Computed values

* CH3NCH2 adsorbed on the Co/Si termination of CoSi2(110): r²SCAN+rVV10//rev-vdW-DF2 (remark: the same calculation in rev-vdW-DF2 missed its lab check) adsorption energy (negative if bound) -2.09 eV, formation energy (against CH4(g), NH3(g) and H2(g)) 1.40 eV
* CH2CHCCH on Ir(100): rev-vdW-DF2 shortest bond from adsorbate C to surface Ir 2.04 Å, C-H bond length within the adsorbate 1.10 Å, longest C-C bond length within the adsorbate 1.49 Å
* chromium at the Σ13 (31-40)[0001] symmetric tilt boundary of hexagonal close-packed Ru, replacing the least crowded ruthenium atom, one solute atom for every 0.83 nm²: r2SCAN meta-GGA (remark: this method missed its lab check) segregation energy from a substitutional site in bulk Ru (negative if bound) -0.31 eV
* bare (111)-oriented aluminum surface, ordered monolayer of the sulfonic acid C8H18O3S (R-SO3H → RSO3* + ½ H2, R = octyl), molecules packed at 4.84 per nm², 1 to a cell: optB88-vdW on rev-vdW-DF2 geometries (remark: not checked against measurements; noisy by about 0.05 eV) work function of the uncoated surface 4.26 eV
* amorphous oxide of In and Ga in the atomic ratio 1:1, In atom (bonded to 4 O; 3.57 Å from the defect) at an O vacancy with one H 2.5 Å away (charge -1; as H on metal; the missing O was bonded to 3 In; the metals nearest to the vacant site are In at 1.6 Å, In at 1.9 Å, In at 2.2 Å, Ga at 3.2 Å and In at 3.5 Å): r2SCAN meta-GGA (remark: such values missed their lab check, which had only other elements; a learned potential made the glass; metals trap two of the electrons, and in HSE06 such forms are almost never as stable as charge +1; the sign means little, as η is near 1) quadrupole coupling C_Q of ¹¹⁵In 286 MHz, field-gradient asymmetry η 0.99
* In on Al's site near the interface of Al2O3 on As-terminated In0.5Ga0.5As(001), 5.1 Å into the amorphous Al2O3 from interface 1, the upper As-terminated (001) face of In0.5Ga0.5As against Al2O3, at a site bonded to 5 O, Fermi level at the VBM of In0.5Ga0.5As, against tetragonal In and fcc Al: r2SCAN meta-GGA (remark: one site in one model; includes a wider rearrangement of the stack; not checked against measurements) formation energy (charge -1) 5.03 eV
* subsurface O_i in ScSi(010) (Sc termination), axes c < a < b, the most weakly bound atom of an adsorbed layer of 5.2 O atoms/nm² (3 per cell), with the others left on the surface, most stable site up to 2.15 Å deep: rev-vdW-DF2 vibrational frequency of O in the fixed host (lowest of three modes) 356 cm⁻¹, vibrational frequency of O in the fixed host (middle of three modes) 570 cm⁻¹, vibrational frequency of O in the fixed host (highest of three modes) 631 cm⁻¹
* reaction Ru(chd)(CO)3* → Ru(chd)(CO)2* + CO* on Ru/Si-terminated CsCl-type RuSi(110), chd: 1,3-cyclohexadiene: optB88-vdW//rev-vdW-DF2 (remark: the same calculation in rev-vdW-DF2 missed its lab check) activation barrier from the adsorbed reactant 0.35 eV, energy of the transition state relative to the gas-phase reactant -1.49 eV
* wurtzite-type ZnO(10-10), clean surface, ligand transfer O* + BF3 → O-BF2* + F*, which hands F to a top Zn atom (originally bonded to 3 O), surface area of 1.34 nm² per cell: transition-state theory on r²SCAN+rVV10 (remark: not checked against measurements; a higher saddle may lie on the way; the saddle covers only a later part of the step) log10 of the rate constant of crossing the barrier in s⁻¹ (from the adsorbed state, 150 °C) 7.3, log10 of the rate constant of crossing the barrier in s⁻¹ (from the adsorbed state, 250 °C) 8.5, log10 of the rate constant of crossing the barrier in s⁻¹ (from the adsorbed state, 350 °C) 9.2
* hafnon (HfSiO4), substitutional F on the O site neighboring substitutional B on the Si site, charge +1, spin 1/2, about Cs symmetry, nucleus: O with 1 B at 1.43 Å and 2 Hf at 2.38 to 2.50 Å, with the most spin: HSE06 hybrid DFT principal ¹⁷O hyperfine value (smallest in size) 67.2 MHz, principal ¹⁷O hyperfine value (middle in size) 69.2 MHz, principal ¹⁷O hyperfine value (largest in size) -301 MHz, core-polarization part of the isotropic ¹⁷O hyperfine coupling 104 MHz
* amorphous oxide of Ga and Zn in the atomic ratio 5:1, O atom (bonded to 2 Ga and 1 Zn at 1.78 to 2.11 Å), pristine structure from quench run 4: r2SCAN meta-GGA (remark: such values missed their lab check; a learned potential made the glass) quadrupole coupling C_Q of ¹⁷O -4.73 MHz, field-gradient asymmetry η 0.69
* β-Si3N4, Si-on-N antisite neighboring substitutional Al on the Si site, charge +1, spin 1/2, on the N site with 3 Si at a mean 1.73 Å, about C1 symmetry, nucleus: Si with 3 N at 1.71 to 1.73 Å and 1 Si at 2.21 Å, 2.21 Å from the atom with the most spin: DD-PBE0 on HSE06 geometries (remark: this charge is never the stable one) net spin on the atom (in its Voronoi cell) 0.031 electrons
* second transition state in the aqueous cleavage of the Si-Si bond of SiH3-SiH3 (a cluster model of silicon) by water, 6 further explicit waters, in pure water, associative path; at this point: Si-Si breaks: ωB97M-V/SMD//B3LYP-D4 Si-Si Wiberg bond order (bond to the leaving group) 0.33, intrinsic atomic orbital charge on the central Si 0.87 e, intrinsic atomic orbital charge on the leaving Si -0.18 e
* gas-phase silylation MoHCp(CO)3 + Si2H6 → Mo(SiH3)Cp(CO)3 + SiH4: ωB97X-D3(BJ) Mo-H distance (reacting bond in the first reactant) 1.70 Å, Mo-H Mayer bond order (reacting bond in the first reactant) 0.72, Hirshfeld charge on the Mo in the first reactant 0.30 e, Si-Si distance (reacting bond in the second reactant) 2.33 Å, Si-Si Mayer bond order (reacting bond in the second reactant) 0.95, Hirshfeld charge on the Si at the reaction site in the second reactant 0.2 e
* BiSbTe3 [P2/m], interstitial Cu, chemically ordered alloy: r²SCAN+rVV10 Bader charge of the Cu atom (defect charge +1) 0.20 e
* interstitial H in amorphous Sn-Zn oxide (Sn:Zn = 1:2), mean over 8 sites with 1 Sn + 2 Zn around the hydroxyl's O, Fermi level at the conduction band minimum, against ½H2: HSE06 hybrid DFT (remark: a learned potential made the glass; not checked against measurements) formation energy (charge +1) -0.69 eV
* one H atom on free-standing monolayer h-BN with a four-atom hole (one B and its three neighbours): r²SCAN+rVV10 (remark: r2SCAN+rVV10 missed the one such barrier measured; bonds of the sheet break open) energy relative to the free atom (at the transition state for passing through) -1.59 eV, energy relative to ½ H2 (at the transition state for passing through) 0.74 eV, energy relative to an adatom on the pristine sheet (at the transition state for passing through) -1.52 eV
* interstitial O atom in the vicinity of the a-HfO2/a-InGaZnO4 interface, 5.9 Å from interface 2 on the amorphous InGaZnO4 side, bonds to 1 In, 1 O, 1 Zn in charge state 0 and to 1 Ga, 1 In, 1 Zn in charge state -2: r2SCAN meta-GGA (remark: one site in one model; the glass itself may hold the carrier; its depth differs with its charge; the same calculation in HSE06 missed its lab check) transition level above valence band of amorphous InGaZnO4 (0/-2) 0.92 eV
* Ni in place of Ru at the RuAl(110) / TiN(111) (Ti-terminated) coincidence interface, Γ = 1/1.64 atoms/nm², 13:21 interface supercell, twisted by 11.3°, TiN lattice strained 1.7% and -1.2%: r2SCAN meta-GGA (remark: not checked against measurements; an idealized interface, with no sites tried inside the TiN) segregation energy from a substitutional site in bulk RuAl (negative if bound) (most stable site) -0.02 eV
* protolysis of Rh(EtCp)(CO)2 with PH3 in the gas phase, yielding Rh(PH2)(CO)2 + EtCpH, EtCpH: 1-ethylcyclopentadiene: ωB97X-D3(BJ) Rh-C distance (reacting bond in the first reactant) 2.22 Å, Rh-C Mayer bond order (reacting bond in the first reactant) 1.67, Hirshfeld charge on the Rh in the first reactant 0.21 e, H-P distance (reacting bond in the second reactant) 1.42 Å, H-P Mayer bond order (reacting bond in the second reactant) 0.98
* a Si dangling bond (backed by one Ge, one O and one Si) near the interface of SiO2 on Si0.5Ge0.5(001) strained to Si, 0.7 Å into the Si0.5Ge0.5 from interface 2, total charge 0, reaction: Si-H + HF → Si-F + H2: HSE06 hybrid DFT (remark: one path at one site in one model; the products have a lower arrangement; not checked against measurements) reverse barrier 1.65 eV, reaction energy (final less initial state) -0.33 eV
* an O vacancy with added H near the interface of Hf0.5Zr0.5O2/SiO2 on Si(001), 0.1 Å into the amorphous Hf0.5Zr0.5O2 from interface 2, the first interface of SiO2 with Hf0.5Zr0.5O2: TASK (remark: one site in one model; a metastable level in HSE06; the passivant doesn't stay bonded at the defect; includes a wider rearrangement of the stack; its depth differs with its charge; the same calculation in HSE06 missed its lab check) transition level above valence band of Si (0/-1) 0.88 eV
* hydroxylated (101) face of α-cristobalite SiO2 with 4.9 OH nm⁻² present as single silanols, band of the O-H stretch of weakly hydrogen-bonded OH bonded to Si (the lower in wavenumber of 2 such; 4 modes per cell) at the reacting site before the step O-H* + HfCp2Cl2 → O-Hf(C5H5)2Cl* + HCl, in-plane cell area of 1.6 nm²: DFT (PBEsol) (remark: not checked against measurements) infrared intensity (per cell, field normal to the surface) 57 km/mol
* pristine NiSi(010) in the Pnma setting with b as the smallest lattice parameter, Si atom (bonded to O and 3 C) of intact adsorbed SiMe3(OH), surface concentration Γ = 0.89 nm⁻²: RPBE ΔSCF on r²SCAN+rVV10 geometries (remark: not checked against measurements; the thin slab distorts; the surface is metastable, as it has a lower form; the hole is probably overscreened in this small cell) core-level Si 2p3/2 binding-energy shift (relative to Si bonded to O and 3 C in gaseous SiMe3(OH), after adding the adsorbate-free surface's work function) 0.14 eV
* hydroxylated rutile SnO2(110) with terminal OH at 4.7 nm⁻² and bridging OH at 4.7 nm⁻², reaction OH* + N2H4 → NHNH2* + H2O (surface group's replacement), A = 1.29 nm² per surface cell: rev-vdW-DF2//r²SCAN+rVV10 (remark: not checked against measurements; sensitive to the slab's thickness) adsorption energy before reaction (negative if bound) -0.67 eV, reaction energy (from the separated reactants to the separated products, at the best site found) -0.09 eV, reaction energy (from the separated reactants to the adsorbed products, before desorption) -0.30 eV
* Zn-segregated Mo(110)/TiN(001) coincidence interface, most stable interstitial site, 0.84 nm² per solute atom, 12:10 coincidence of surface unit cells, 26.2° in-plane rotation, strain in TiN of -1.9% and -4.1%: r2SCAN meta-GGA (remark: not checked against measurements; an idealized interface, with no sites tried inside the TiN) segregation energy from a substitutional site in bulk Mo (negative if bound) -0.63 eV
* Au [Fm-3m], Si migration by the vacancy mechanism, on Au's site, paired with a vacancy of Au: RPBE on r²SCAN geometries (remark: the same calculation in r2SCAN missed its lab check on differences between solutes) activation energy of diffusion with equilibrium vacancies 0.18 eV, activation energy of diffusion at a fixed vacancy concentration -0.11 eV
* substitutional zinc (Zn_Hf) near the interface in an amorphous HfO2-on-In3GaZn2O8 stack, both layers amorphous, distance to interface 1 = 2.0 Å, in a-HfO2, O coordination number 8: HSE06 hybrid DFT (remark: one site in one model) net spin moment (charge state -1) 1 μB, length of the Zn atom's shortest bond, to O (charge state -1) 1.946 Å, intrinsic atomic orbital (IAO) charge of the Zn atom (charge state -1) 1.51 e, largest Hirshfeld spin of one atom, on O (charge state -1) 0.74 μB
* B diffusion along the Σ19 (116)[1-10] symmetric tilt grain boundary in bcc Mo: DFT (PBEsol) (remark: the same calculation in r2SCAN missed its lab check) segregation energy from its most stable site in bulk Mo (negative if bound) -3.40 eV
* alpha-Al2O3 [R-3c], substitutional Na on the Al site, charge -2, C3 symmetry, atom: the defect's Na, with 6 O as neighbours: r2SCAN meta-GGA single-atom (Einstein) wavenumber (stiffest axis, with all other atoms held) 427 cm-1, single-atom (Einstein) wavenumber (middle axis, with all other atoms held) 425 cm-1, single-atom (Einstein) wavenumber (softest axis, with all other atoms held) 345 cm-1
* cubic BAs [F-43m], Fe on B's site, net spin 5 μB at charge 0 and 4 μB at charge -1: DD-r²SCAN (remark: the spin is unsure; such values missed their lab check) emission width at 0 K (electron capture at charge 0) 0.09 eV, emission width at 0 K (hole capture at charge -1) 0.10 eV
* w-AlN, vacant N site neighboring substitutional Ga on the Al site, overall spin moment 1 μB when the defect charge is +2, 0 μB when it is +1: HISS (remark: this method missed its lab check) transition level above valence band (+2/+1) 1.38 eV, transition level below conduction band (+2/+1) 5.24 eV